Formula; Symmetry; Case; Functional; Result
Sr6SeTeS4; C2; -; HSE06; "ρ_calc 4.009 g cm⁻³; mean NN distance 3.016 angstrom; cell length a 7.592 angstrom; cell parameter along the b axis 13.15 angstrom; c lattice constant 7.571 angstrom; cell angle beta (conventional cell) 109.4 deg"
zinc-blende indium nitride; -; -; r²SCAN; "Hill-averaged shear modulus G_H 55.32 GPa; E_Hill 146.6 GPa; C11 178.4 GPa; C12 120.2 GPa; C44 84.90 GPa; Poisson's ratio (Voigt–Reuss–Hill average) 0.325"
In2Rh; Fm-3m, No. 225; -; LDA; electronic density of states near the Fermi level (within about 0.4 eV) 0.512 states/eV per atom
Cu2NiCoNbTi; P-3m1, No. 164; superlattice period 2 + 2; MACE-MPA-0 (machine-learned potential); "C44 30.78 GPa; Poisson's ratio (Voigt–Reuss–Hill average) 0.370; aggregate compressional wave velocity V_P 5.284 km s⁻¹; transverse elastic wave velocity in the polycrystal 2.403 km s⁻¹; Debye temperature from elastic constants 340.8 K"